Computed values

Task: estimate the PBE+D3(BJ) result for a neutral Mn vacancy in MnBi2Te4 (space group R-3m) (28-atom cell, from the pure elements).
Answer: formation energy 0.67 eV

Task: estimate the LDA result for a neutral missing oxygen atom (next to 1 Al and 3 Ga) in Ga2Al2SiO8 (space group C2/m) (39-atom cell, from the pure elements) (remark: doubtful: it includes the strain energy of another functional's geometry).
Answer: formation energy 6.35 eV

Task: estimate the PBE result for a neutral silicon-on-germanium antisite defect in GeSi2 (space group Imm2) (30-atom cell, Ge-rich).
Answer: formation energy -0.09 eV

Q: What does PBEsol give for a neutral Sc vacancy (site 1 of 2) in ScInN2 (space group P-3m1) (36-atom cell, from the pure elements)?
A: The formation energy is 9.23 eV.

Task: estimate the rev-vdW-DF2 result for a neutral Ta vacancy in WTaS4 (space group P-6m2) (24-atom cell, from the pure elements).
Answer: formation energy 5.34 eV

Q: What does PBEsol give for a neutral missing barium atom in BaCdPF (space group P4/nmm) (32-atom cell, from the pure elements) (remark: doubtful)?
A: The formation energy is 5.62 eV.

Task: estimate the LDA result for a neutral missing selenium atom in HfSSe (space group P-3m1) (24-atom cell, from the pure elements) (remark: doubtful: it includes the strain energy of another functional's geometry).
Answer: formation energy 3.70 eV

Task: estimate the optB88-vdW result for a neutral missing silicon atom (6-fold site) in NbReSi (space group P31m) (27-atom cell, from the pure elements) (remark: doubtful: it includes the strain energy of another functional's geometry).
Answer: formation energy 0.62 eV

Task: estimate the PW91 result for a neutral missing sulfur atom in sodium lutetium sulfide (NaLuS2) (space group R-3m) (28-atom cell, from the pure elements).
Answer: formation energy 5.02 eV

Task: estimate the PET-OMat-S (machine-learned potential) result for a neutral Mg interstitial in Mg3MnTe4 (space group P-4m2) (32-atom cell, from the pure elements).
Answer: formation energy 0.30 eV

Q: What does PBE give for a neutral Ti-on-Mn antisite in MnNiTi2O6 (space group R3) (40-atom cell, from the pure elements) (remark: doubtful)?
A: The formation energy is -2.79 eV.

Task: estimate the PET-MAD-S 1.6 (machine-learned potential) result for a neutral missing niobium atom in NbSiC2 (space group P6_3mc) (32-atom cell, from the pure elements).
Answer: formation energy 3.92 eV

Q: What does PBE give for a neutral missing tantalum atom in TaNbO5 (space group Pm) (28-atom cell, from the pure elements)?
A: The formation energy is 16.78 eV.

Q: What does PBE give for a neutral missing indium atom in InBPAs (space group P3m1) (36-atom cell, from the pure elements) (remark: doubtful: it includes the strain energy of another functional's geometry)?
A: The formation energy is -0.30 eV.

Task: estimate the PBE result for a neutral Mg vacancy in InGaMgO4 (space group R3m) (28-atom cell, from the pure elements).
Answer: formation energy 8.81 eV

Task: estimate the PET-MAD-S 1.6 (machine-learned potential) result for a neutral missing aluminum atom (5-fold site) in BaAl4 (space group I4/mmm) (under +1.5% of biaxial strain in the (001) plane, 25-atom cell, Al-rich).
Answer: formation energy 1.27 eV